Simulation summary

rev-vdW-DF2//r2SCAN+rVV10 run on clean Si(001)-(2×1) apart from the reaction site, reaction Cl* + H* → HCl(g) (recombinative desorption) at neighbouring atoms of two dimers in one row (Si-Cl and Si-H), surface supercell of 2.36 nm² (remark: not checked against measurements) finished: energy change of reaction, final state = separated products = 2.35 eV
HSE06-D3(BJ)//r2SCAN+rVV10 run on anatase TiO2(001) ALD starting surface with 4.7 terminal hydroxyls (OH) per nm², reaction O-H* + (O)2Ti(OiPr)2* → (O)3Ti(OiPr)* + iPrOH (later ligand exchange; following O-H* + Ti(OiPr)4 → O-Ti(OiPr)3* + iPrOH and then O-H* + O-Ti(OiPr)3* → (O)2Ti(OiPr)2* + iPrOH; the grafted Ti is bonded to two O of the surface), surface supercell of 1.28 nm² (remark: not checked against measurements; may be largely strain) finished: energy change of reaction, final state = separated products = 1.17 eV, reaction energy to the adsorbed products, before desorption = 0.42 eV, desorption energy of the gas-phase product = 0.75 eV
rev-vdW-DF2//r2SCAN+rVV10 run on otherwise clean silicon (001)-(2×1) surface whose top atomic layer is germanium, reaction PHC(CH3)3* → PC(CH3)3* + H* (decomposition of an adsorbed fragment; the group's H moves to a surface Ge atom that is three or more bonds from its site, and its P atom bonds to a surface Ge atom that is two bonds from its site) at the two atoms of one dimer (Ge-PHC(CH3)3 and Ge-H), surface supercell of 2.36 nm² (remark: not checked against measurements) finished: ΔE_rxn = 0.28 eV
r2SCAN+rVV10//rev-vdW-DF2 run on reaction Mo((CH3)3CN)N* → MoN* + (CH3)3CN* on Mo/N-terminated β-Mo2N(001) (remark: this method puts whole depositions too far uphill; the program warned about an electronic state) finished: reaction energy with each species adsorbed separately = 0.65 eV
HSE06-D3(BJ)//r2SCAN+rVV10 run on (101) surface of α-cristobalite SiO2 with a single-silanol density of 4.9 nm⁻², etch step (*O)3Zr(OH) + HF(g) + H2O(g) → (*O)3ZrF + H2O(g) + H2O(g) (HF replacing OH, with H2O as the proton's relay; Zr in place of the reacting Si atom), in-plane cell area of 1.63 nm² (remark: not checked against measurements) finished: energy of the separated products relative to the separated reactants = -0.51 eV, final-state energy relative to the separated reactants (products still adsorbed) = -1.58 eV, ΔE_des for removal of both gas-phase products = 1.07 eV
optB88-vdW//rev-vdW-DF2 run on CCCHCHCC* dissociation into CCHCHCC* and C* on Mo(110) (remark: not checked against measurements) finished: reaction energy with each species adsorbed separately = -0.08 eV
rev-vdW-DF2//r2SCAN+rVV10 run on amorphous Al2O3 with 7.2 OH/nm², reaction O-H* + Hf(MeCp)2Me2 → O-Hf(MeCp)2Me* + CH4 (Hf(MeCp)2Me2 = dimethylbis(methylcyclopentadienyl)hafnium), supercell area of 2.22 nm² (remark: not checked against measurements; one patch of a glass that a learned potential made; the slab has a lower form) finished: energy change of reaction from isolated reactants to adsorbed products = -2.69 eV, energy of the separated products relative to the separated reactants = -2.48 eV, E_des of the gaseous product = 0.21 eV
r2SCAN+rVV10 run on clean Co(0001), reaction [C2H5O]* + Ru(EtCp)2 → EtCp* + [C2H5O]Ru(EtCp) (Ru(EtCp)2 = bis(ethylcyclopentadienyl)ruthenium) at a full inhibitor layer of ethanol (bound by EtOH → C2H5O* + ½ H2; 5.4 per nm²), supercell area of 1.47 nm² (remark: not checked against measurements) finished: energy change of reaction from isolated reactants to adsorbed products = 2.13 eV, energy of the separated products relative to the separated reactants = 2.61 eV